Computed values

Q: What does SOGGA11 give for a neutral Ag vacancy in YAgSnTe3 (P21/m) (24-atom cell, from the pure elements) (remark: doubtful: it includes the strain energy of another functional's geometry)?
A: The E_form is 1.2 eV.

Q: What does v2-sregTM give for the Mg₂ScPd(110) surface (F4̄3m) (9.4 Å film)?
A: The average DOS within approximately ±0.2 eV of the Fermi level is 0.816 states/eV per atom.

Q: What does PBEsol+U+SOC give for the BaCoO₂(101̄0) surface (P3₁21) (6.6 Å film)?
A: The VBM depth below vacuum is 4.0 eV.

Task: estimate the GGA-PBEsol result for the (010) surface of MnFe6Al5 (Cmmm) (6.0 Å film).
Answer: electron work function 4.8 eV

Q: What does GGA-PBEsol give for the SrCa₂Ga₂(100) surface (P4/mbm) (12.3 Å film) (remark: doubtful)?
A: The average DOS within approximately ±0.2 eV of the Fermi level is 0.873 states/eV per atom.

Q: What does r²SCAN give for KTbS₂ (R3̄m)?
A: The maximum site-projected spin moment is 5.811 μB.

Q: What does rVV10 give for an As_S center (site 6 of 8) in Hf₂ZrTaS₈ (Cm) (1 in 16)?
A: The average DOS within approximately ±0.4 eV of the Fermi level is 0.246 states/eV per atom.

Task: estimate the r²SCAN result for the β-cobalt(111) surface (6.0 Å film).
Answer: electron work function 5.1 eV
Experimentally, Co (fcc, Fm-3m) has a work function of 5 eV.